We ran optB88-vdW//rev-vdW-DF2 on the reaction SiH2I2* → SiH2I* + I* on Si-terminated PtSi(011) (axes b < a < c) precovered with 3.8 CH3 per nm² (1.58 nm² surface supercell) (remark: the same calculation in rev-vdW-DF2 missed its lab check on clean surfaces' barriers) and found that its forward barrier E_a,fwd, referenced to the adsorbed reactant is 0.19 eV, its reverse activation barrier from the separately adsorbed products is 1.71 eV and its apparent activation barrier, referenced to the gas-phase reactant is -0.52 eV. We ran rev-vdW-DF2//r²SCAN+rVV10 on the etch step (*Ge)2GeBr2 + HF(g) → (*Ge)GeBr2F + *GeH (HF breaking the Ge-Ge back bond; once the site has reacted with 1 Br2) on Ge(111) with one Br on each top Ge atom (surface unit cell of 1.25 nm²) (remark: r2SCAN+rVV10 missed its lab check on barriers; a barrierless path may exist; a higher saddle may lie on the way; an adsorbed atom starts beneath the surface; includes the strain of a crowded layer; its electronic state is in doubt; other bonds change too; the path was followed in a higher electronic state; the saddle covers only a later part of the step; the saddle covers only part of the step) and found that its E_a,rev is 0.49 eV. We ran HSE06 on r²SCAN+rVV10 geometries on polar orthorhombic (Pca21) HfO2 with Ti on 6.25% of the cation sites (clamped to the polar phase's (001) plane at +2% biaxial strain, in its own lowest orientation, one quasi-random Hf30Ti2O64 cell) (remark: not checked against measurements) and found that its energy difference from the polar Pca2_1 film, E − E_film(Pca2_1) is -9.8 meV per formula unit. When cubic SrTiO3 (Pm-3m) doped with Y on 12.5% of the Sr sites (2.1×10²¹ cm⁻³) (periodically repeated neutral dopants, lattice constants fixed at the undoped r2SCAN values, no SOC) is calculated with LAK on r²SCAN geometries (remark: not checked against measurements; forms that distort the whole host were lower), the electron–dopant scattering potential (rms matrix element × cell volume) for states 0.80 Å⁻¹ apart and 0.09 eV from the band edge is 6 eV Å³.